First-principles data

[PW91] hcp Pt [P63/mmc], (11-20)-oriented surface, 4.1 Å thick film: work function φ = 5.29 eV; vs experimental value: Pt (fcc, Fm-3m): work function 5.65 eV (298 K)